First-principles data

According to PET-OMat-S (machine-learned potential), Al2 N1 P1 (Cm, No. 8) has an E_form of -0.84 eV/atom.
According to PET-OMAD-S (machine-learned potential), As1 Ba1 Pd2 Sb1 (I4/mmm, No. 139) has a bulk modulus B0 of 82 GPa.